formula & system & method & remark & segregation energy from a substitutional site in bulk Cu (negative if bound) [eV] \\
\hline
Ta at the Σ5 symmetric tilt grain boundary on the (310) plane with [001] tilt axis in fcc Cu & on a Cu site at a distance of 2.7 Å from the grain boundary plane, 1 solute atom per 0.81 nm² of boundary & r2SCAN & this method missed its lab check & -0.26 \\